Calculated properties

At the LAK on r2SCAN geometries level, an O atom (bonded to 1 In, 1 Ga and 2 Zn; 2.49 Å from the defect) at interstitial H (charge +1; as a hydroxyl; nearest metals Ga at 2.4 Å, Zn at 2.4 Å, Zn at 2.6 Å, Zn at 2.9 Å and Zn at 3.2 Å) in amorphous InGaZnO4 cooled from the melt at 270 K/ps (remark: such values missed their lab check; a learned potential made the glass) shows a ¹⁷O quadrupole coupling constant (C_Q) of 2.38 MHz.
At the r2SCAN-D4//PBE0-D3(BJ) level, gaseous VF shows an energy of the broken-symmetry triplet relative to the quintet of 81.8 kJ/mol.
At the r2SCAN-D4/SMD//B3LYP-D4 with no outer waters level, the aqueous conversion of [Ce(OH)4(H2O)2] (distorted octahedral, singlet) to [Ce(OH)4(H2O)3] (pentagonal bipyramidal, singlet) (liquid water as the balancing species) (remark: not checked against measurements) shows a standard Gibbs free energy change at 25 °C of 15.6 kJ/mol.
At the CCSD(T)//ωB97X-D3(BJ) level, the gas-phase dissociative electron attachment e⁻ + ZnH(OiPr) → ZnH + OiPr⁻ (remark: not checked against measurements) shows a reaction threshold energy from thermochemistry at 0 K of 2.23 eV.
At the ωB97M(2)//PBE0-D3(BJ) level, the gas-phase reaction BCl3 + NH3 → BCl2(NH2) + HCl (remark: not checked against measurements) shows a heat of reaction at 298 K (ΔH, negative if exothermic) of -53.7 kJ/mol.
At the rev-vdW-DF2 level, W monovacancy in a free-standing WSi2N4 monolayer (remark: such values missed their lab check) shows a (0/-1) level relative to the valence band maximum of 0.96 eV, a (0/-1) level's depth below the conduction band minimum of 1.12 eV, an ε(0/-1) − E_vac of -4.39 eV, a (-1/-2) level relative to the valence band maximum of 1.87 eV, a (-1/-2) level's depth below the conduction band minimum of 0.21 eV and an ε(-1/-2) − E_vac of -3.48 eV.
At the r2SCAN level, an extra Na atom in organosilicate glass (SiCOH) with one methyl group to each Si (Fermi level at mid-gap) (remark: not checked against measurements; the glass is a bond-switching model) shows a thermodynamically stable charge state of 1 e.
At the scalar-relativistic r2SCAN level, an isolated pair of neutral H and Os atoms (lowest electronic state found, classical scattering by the repulsive part of the potential, by centre-of-mass energy) (remark: not checked against measurements) shows a transport cross section at 100 eV of 1.18 Å², a transport cross section at 300 eV of 0.589 Å², a transport cross section at 1000 eV of 0.229 Å² and a transport cross section at 3000 eV of 0.0848 Å².
According to rev-vdW-DF2, O substituting for one Ru atom at a depth of 3.0 Å in Ru(10-10) (optimized geometry has O off its nominal site) (remark: this method missed its lab check on pure metals) has a substitution energy of O for Ru (O referenced to gas-phase H2O minus H2, Ru to solid Ru) of 3.69 eV and a segregation energy ΔE_seg referenced to a like site 4.6 Å beneath the surface (negative values favour this site) of -0.02 eV.
According to r2SCAN, wurtzite-type Al0.75Sc0.25N with yttrium substituted on 8.33% of the cation sites ((0001) film, equibiaxial strain +2%, one SQS realization, cell contents Al32Sc12Y4N48) (remark: the same calculation in r2SCAN+rVV10 missed its lab check) has an ε_∞,⊥ of 5.05 and an ε_∞,∥ of 5.27.
At the transition-state theory on r2SCAN+rVV10 level, the reaction [C2H3O2]* + Hf(NO3)4 → NO3* + [C2H3O2]Hf(NO3)3 at a full inhibitor layer of acetic acid (bound by AcOH + OH* → C2H3O2* + H2O; 3.4 per nm²) on amorphous SiO2 with 4.1 OH per nm² (1.45 nm² cell, gas at 10 Pa) (remark: not checked against measurements; an unconfirmed saddle; one patch of a glass that a learned potential made; the slab has a lower form; with estimated vibrations) shows a log10(A / s⁻¹) for the reaction from the adsorbed state at 250 °C of 13.1 and a log k (base 10, k in s⁻¹) for the surface reaction from the adsorbed state at 250 °C of -5.1.
According to PW6B95-D3(BJ)//ωB97X-D3(BJ), the reactant complex of the gas-phase oxidative addition Ru(tmm)(CO)2 + SiH2Cl2 → RuH(SiHCl2)(tmm)(CO)2 (singlet; tmm: trimethylenemethane) (remark: not checked against measurements) has an enthalpy change from the free reactants at 298 K of -59.8 kJ/mol.